Computed values

Calculations on Cs2TeCl4IBr in I4mm, no. 107 with r²SCAN yield an orientationally averaged effective hole mass (harmonic average) of 1.439 m₀, a maximum zone-centre vibrational frequency of the computational cell of 261.2 cm-1 and a Cs2TeCl4Br2–Cs2TeCl4I2 mixing energy (I4/mmm endmembers as reference) of 3.797 meV per atom.